DFT results

With DFT (r2SCAN), we obtain for diffusion of the pair of substitutional Ag and a vacancy on Al sites along the Σ5 (310)[001] symmetric tilt grain boundary in L12 Al3Sc (remark: not checked against measurements) an energy of the defect at the boundary minus that of the same defect in bulk Al3Sc of -1.54 eV. With DFT (r2SCAN), we obtain for diffusion of the interstitial H along the coincidence interface of Al3Sc(111) with Si-terminated 3C-SiC(111) (4:13 supercell match, relative rotation 13.9°, with the strain (4.1% and 4.1%) applied to SiC) (remark: this method missed its lab check; an idealized interface) an energy of the defect at the boundary minus that of the same defect in bulk Al3Sc of -0.96 eV.